Computed values

When ordered Ge0.9Si0.1 in I-4, No. 82 is calculated with HISS, the calculated largest gap near E_F is 1.246 eV and the calculated E_LUMO − E_HOMO is 1.246 eV. We ran DD-RSH-CAM on a neutral Ni vacancy in Sr4NiO6 in R-3c (44-atom cell) (remark: doubtful) and found that its calculated largest gap near E_F is 0.828 eV, its calculated E_LUMO − E_HOMO is 0.828 eV, its total spin moment per cell is 4 Bohr magnetons and its largest local magnetic moment (spin contribution) is 1.282 Bohr magnetons.